DFT results

Formula	Space group	System	Functional	Remark	Result
amorphous-phase HfOF2	-	reaction Hf(CH3)4* → Hf vacancy + Hf(CH3)4(g) at a top Hf atom (originally bonded to 6 F), 1.39 nm² surface cell	HSE06-D3(BJ)//r2SCAN+rVV10	not checked against measurements; one site of one small amorphous model	desorption energy of the etching product 2.27 eV
C	Fd-3m	interstitial Ar, in the growth that favours it most, with chemical potentials relative to the elements of 0 eV for Ar	r2SCAN with HSE06 band edges	a lower state may be missing; not checked against measurements	defect formation energy at the valence band maximum (q = +1) 26.16 eV; defect formation energy at the valence band maximum (q = 0) 27.71 eV; defect formation energy at the valence band maximum (q = -1) 33.37 eV; defect formation energy at mid-gap 27.71 eV